First-principles data

crystal & case & functional & remark & result \\
\hline
F-43m GaP with [Zn_Ga] = 1.5×10²¹ cm⁻³ (6.25% of Ga sites) & without spin-orbit coupling, periodic arrangement of neutral dopant atoms, undoped bulk r2SCAN cell dimensions & r²SCAN & not checked against measurements & hole Fermi energy measured down from the top of the valence band 0.311 eV; E_CBM − E_F 2.134 eV \\
F-43m InSb containing 4.5×10²⁰ cm⁻³ of C_Sb defects (3.12% of Sb sites) & neutral dopant repeated periodically, cell clamped at the dopant-free r2SCAN+rVV10 lattice, SO coupling ignored & TASK on r²SCAN geometries & not checked against measurements & hole Fermi energy (E_v − E_F) with the acceptors replaced by host atoms and their holes compensated by jellium 0.210 eV \\
F-43m AlAs containing 6.8×10²⁰ cm⁻³ of Mg_Al defects (3.12% of Al sites) & without spin-orbit coupling, periodic arrangement of neutral dopant atoms, undoped bulk r2SCAN cell dimensions & LAK on r²SCAN geometries & not checked against measurements & hole Fermi energy (E_v − E_F) with the acceptors replaced by host atoms and their holes compensated by jellium 0.146 eV \\
F-43m GaSb containing 2.7×10²⁰ cm⁻³ of Mg_Ga defects (1.56% of Ga sites) & neutral dopant repeated periodically, cell clamped at the dopant-free r2SCAN+rVV10 lattice, SO coupling ignored & TASK on r²SCAN geometries & not checked against measurements & hole Fermi energy (E_v − E_F) with the acceptors replaced by host atoms and their holes compensated by jellium 0.175 eV \\
heavily B-doped diamond (Fd-3m, doping concentration 5.5 × 10²¹ cm⁻³, 3.12% of C lattice sites) & without spin-orbit coupling, periodic arrangement of neutral dopant atoms, undoped bulk r2SCAN cell dimensions & HSE06 on r²SCAN geometries & not checked against measurements & hole Fermi energy (E_v − E_F) with the acceptors replaced by host atoms and their holes compensated by jellium 0.880 eV \\
magnesium-doped InAlP2 (P-4m2) with [Mg_In] = 1.4×10²¹ cm⁻³ (12.5% of that sublattice) & chemically ordered alloy, periodic neutral impurities, r2SCAN lattice of the undoped host, spin-orbit coupling neglected & HSE06 on r²SCAN geometries & not checked against measurements & hole Fermi energy (E_v − E_F) with the acceptors replaced by host atoms and their holes compensated by jellium 0.317 eV \\
Si3Ge:Tl (P-4m2, [Tl] = 3.8×10²⁰ cm⁻³, 1.04% of Si sites) & ordered alloy, charge-neutral dopants repeated periodically, Si_2Ge_2-coordinated site, cell at the pristine-host r2SCAN lattice, site symmetry mm2 (C2v), spin-orbit omitted & r²SCAN & not checked against measurements; another form is close in energy, and other methods may prefer it & hole Fermi energy (E_v − E_F) with the acceptors replaced by host atoms and their holes compensated by jellium 0.187 eV \\
F-43m CdTe containing 4.5×10²⁰ cm⁻³ of P_Te defects (3.12% of Te sites) & neutral dopant repeated periodically, cell clamped at the dopant-free r2SCAN+rVV10 lattice, SO coupling ignored & r²SCAN & not checked against measurements & rigid-band E_V − E_F of the undoped host at the same hole density 0.126 eV; rigid-band density of states at the Fermi level of the undoped host at the same hole concentration 5.4e+21 per eV per cm³ \\
ZnSe (F-43m) with P on 3.12% of the Se sites (6.9×10²⁰ cm⁻³) & periodic array of neutral dopants, at the undoped r2SCAN lattice, no spin-orbit coupling & TASK on r²SCAN geometries & not checked against measurements & hole Fermi energy measured down from the top of the valence band 0.121 eV; E_CBM − E_F 2.878 eV \\
Si3Ge (P-4m2) with In on 3.12% of the Ge sites (3.8×10²⁰ cm⁻³) & ordered alloy, periodic array of neutral dopants, at the undoped r2SCAN lattice, no spin-orbit coupling & TASK on r²SCAN geometries & not checked against measurements & hole Fermi energy (E_v − E_F) with the acceptors replaced by host atoms and their holes compensated by jellium 0.209 eV \\
magnesium-doped InAlP2 (P-4m2) with [Mg_Al] = 1.4×10²¹ cm⁻³ (12.5% of that sublattice) & chemically ordered alloy, periodic neutral impurities, r2SCAN lattice of the undoped host, spin-orbit coupling neglected & HSE06 on r²SCAN geometries & not checked against measurements & hole Fermi energy measured down from the top of the valence band 0.271 eV; E_CBM − E_F 2.524 eV \\
F-43m AlP with [C_P] = 1.5×10²¹ cm⁻³ (6.25% of P sites) & without spin-orbit coupling, periodic arrangement of neutral dopant atoms, undoped bulk r2SCAN cell dimensions & HSE06 on r²SCAN geometries & not checked against measurements & hole Fermi energy measured down from the top of the valence band 0.205 eV; E_CBM − E_F 2.431 eV \\